Computed values

| Formula | Symmetry | Case | Method | Remark | Result |
|---|---|---|---|---|---|
| (11-20) B4PAs2Sb surface | R3m | t_film = 6.8 Å | r2SCAN+rVV10 | - | ionization potential 5.36 eV |
| AgCuIn4 | Fmmm | neutral In vacancy (site 2 of 2), 24-atom cell | DFT (PBEsol) | - | density of states within about 0.4 eV of the Fermi level 0.391 states/eV per atom |
| CoAgCu4 | P4mm | - | r2SCAN+rVV10 | - | formation energy 0.13 eV/atom |
| BaTa2O6 | C2/m | W substituting for Ta, 1 in 12 | rev-vdW-DF2 | doubtful: it includes the strain energy of another functional's geometry | substitution energy 3.81 eV |